Within HSE06, an H atom in an interstitial position near the boundary between orthorhombic Hf0.5Zr0.5O2(100) and amorphous Al2O3 (site 6.4 Å deep in the orthorhombic Hf0.5Zr0.5O2 from interface 1, bound to 1 O (charge +1) or to 1 Hf + 2 Zr (charge -1)) (remark: one site in one model; a metastable level; the H stays a proton, with its electrons on the stack's own atoms; this method missed its lab check; includes rebonding) is found to have an ε_vert(0 → +1) − E_VBM(orthorhombic Hf0.5Zr0.5O2) of 3.72 eV, an E(q = +1, geometry of q = 0) − E(q = +1, relaxed geometry) of 1.43 eV and a mass-weighted distortion ΔQ (+1/0) of 2.8 amu^½ Å.

gaseous W(CO)5(NH3) (name: amminepentacarbonyltungsten) was studied in ωB97M-V//ωB97X-D3(BJ), where its C 2p character of the excess-electron orbital in the fragmented anion equals 46 %, its O 2p character of the excess-electron orbital in the fragmented anion equals 20 %, its W 5d character of the excess-electron orbital in the fragmented anion equals 18 %, its excess-electron orbital weight outside the occupied shells of the isolated atoms (dissociated anion) equals 7 % and its RMS radius of the excess-electron orbital in the fragmented anion equals 2.3 Å.

interstitial O near the interface of amorphous La2O3 on amorphous SiO2 (4.4 Å into the amorphous La2O3 from interface 1, bonded to 2 La + 1 Si at charge +2, bonded to 2 La + 1 Si at charge -2) was studied in r2SCAN (remark: one site in one model; includes a wider rearrangement of the stack; the defect moves or rebonds away from this site; its depth differs with its charge; the same calculation in HSE06 missed its lab check), where its ε(0/-2) − E_VBM, a-La2O3 equals 1.00 eV.

Within DD-PBE0, interstitial O in non-crystalline In-Zn oxide of metal ratio In:Zn = 1:2 (remark: a learned potential made the glass; not checked against measurements, and a related check on crystals missed) is found to have a site-to-site spread (1σ) in the (0/-2) defect level position above E_v of 0.19 eV.